With DFT-r2SCAN, we obtain for YOS [Cmce, #64] an Y 4d orbital occupancy per atom of 1.3, an Y 4d-band center vs. VBM (occupied states) of -4.43 eV, an O 2p orbital occupancy per atom of 4.9, an O 2p-band center vs. VBM (occupied states) of -4.08 eV, a S 3p orbital occupancy per atom of 4.3 and a S 3p-band center vs. VBM (occupied states) of -3.89 eV. Calculations on Ta₂NiRh [P4mm, #99] with DFT-r2SCAN yield an elastic constant C11 of 299 GPa, an elastic constant C12 of 218 GPa, an elastic constant C13 of 184 GPa, an elastic constant C33 of 331 GPa, an elastic constant C44 of 111 GPa and an elastic constant C66 of 128 GPa. Calculations on ZnAl₂(SeO₃)₄ [Pc, #7] with DFT-r2SCAN yield an effective mass of electrons at an angle of 11° to [101] of 1.4 m₀, a me* along b of 6.5 m₀ and an effective mass of electrons at an angle of 12° to [10−1] of 16 m₀. With DFT-r2SCAN, we obtain for CrMn₃ [P4/mmm, #123] a nearest-neighbour Cr–Mn distance of 2.67 Å and a shortest Mn–Mn bond length of 2.67 Å.